Computed values

With HSE06, we obtain for Ca₃SrN₂F₂ [R3̄m, rhombohedral] a volume of 16.5 Å³ per atom.
With r2SCAN+rVV10, we obtain for Ca5Cd3O8 [R-3m] a volume of 13.3 Å³ per atom.
With r2SCAN+rVV10, we obtain for TlY2Cl7 [P21/c] a volume of 26.8 Å³ per atom.
With r2SCAN+U, we obtain for MoTeO₆ [P2/c, monoclinic] a volume of 12.1 Å³ per atom.
Calculations on ZnCa₃Ge₃ [C2/m, monoclinic] with r2SCAN yield a volume of 22.8 Å³ per atom.
Calculations on HfSc₃N [R3̄m, rhombohedral] with r2SCAN yield a volume of 18.9 Å³ per atom.
With r2SCAN+rVV10, we obtain for Pt₁₄Te₁₃ [R3, rhombohedral] a volume of 23.5 Å³ per atom.
With r2SCAN, we obtain for V₄Ba₇O₁₇ [R3̄m, rhombohedral] a volume of 18.2 Å³ per atom.